Simulation summary

When a (11-20) slab of rhombohedral Al$_4$P$_2$AsSb (R3m) (4.1 Å thick film) is calculated with PBEsol+D3(BJ), the electron affinity is 3.72 eV. When the P$_{Si}$ defect (site 2 of 3) in monoclinic ordered Sn$_{0.3}$Ge$_{0.4}$Si$_{0.3}$ (Cm) (on 1 of 9 sublattice sites) is calculated with PET-MAD-S 1.6 (machine-learned potential), the substitution energy is -0.09 eV. When a (100) slab of orthorhombic ordered Ga$_{0.2}$Al$_{0.8}$P (Imm2) (5.8 Å thick film) is calculated with HSE06@PBE, the electron affinity is 4.87 eV. We ran DFT-r2SCAN on the neutral N$_{i}$ defect in monoclinic KH$_2$N (P2$_1$/m) (supercell of 32 atoms) and found that its net spin moment of the cell is 1 μB and its largest spin moment on one atom is 0.319 μB. We ran PBE+D3(BJ) on the Br$_{Se}$ defect in trigonal ordered WS$_{1.5}$Se$_{0.5}$ (P-3m1) (on 1 of 6 sublattice sites) and found that its substitution energy is 1.37 eV. We ran DFT-PBE on a (010) slab of orthorhombic zirconium orthogermanate (Cmmm) (16.9 Å thick film) and found that its ionization potential is 7.14 eV. We ran PBE+D3(BJ)+SOC on cubic Sr$_2$LaIn (Fm-3m) (remark: doubtful: it includes the strain energy of another functional's geometry) and found that its energy of formation is 0.03 eV per atom. When the neutral Sb$_{Ga}$ defect (site 1 of 2) in monoclinic InGa$_2$Al$_2$Sb$_5$ (Cm) (supercell of 30 atoms) is calculated with DFT-PBEsol, the mean outward shift of the defect site's first shell of neighbours is 0.267 Å and the largest shift of a host atom is 0.306 Å. When a (010) slab of nitrate of potash phase IV (Pnma) (10.6 Å thick film) is calculated with PBE+D3(BJ), the electron affinity is 3.56 eV. We ran DFT-PBE on Zr substituting for Hf (4-fold site) in Hf3Ge2 (P4/mbm) (1 in 18) and found that its lattice constant a is 7.164 Å, its lattice constant c is 3.701 Å, its mean distance from the doped site to its 4 nearest neighbours is 2.813 Å and its change in volume per atom is 0.198 %. When a (11-20) slab of AlB2-type scandium diboride (10.9 Å thick film) is calculated with DFT-PBEsol, the surface energy is 3.24 J/m². When hexagonal ordered InSe$_{0.5}$S$_{0.5}$ (P6$_3$mc) is calculated with DFT (LDA), the mean electron mass is 0.08 electron masses. We ran PBE+D3(BJ) on the Bi$_{Se}$ defect in trigonal SnSSe (P-3m1) (on 1 of 8 sublattice sites) and found that its lattice constant a is 3.745 Å. When the (001) surface of beta-PtI2 (P21/c) (10.0 Å film) is calculated with DFT (LDA), the calculated smallest direct gap is 0.506 eV. We ran DFT (LDA) on a (10-10) slab of trigonal Cu$_2$InAlO$_4$ (P-3m1) (8.0 Å thick film) (remark: doubtful: it includes the strain energy of another functional's geometry) and found that its surface energy is 0.79 J/m². We ran DFT-PBEsol on the Ga$_{Si}$ defect in hexagonal MoSiC$_2$ (P6$_3$mc) (on 1 of 8 sublattice sites) and found that its density of states within about 0.4 eV of the Fermi level is 0.434 states/eV per atom.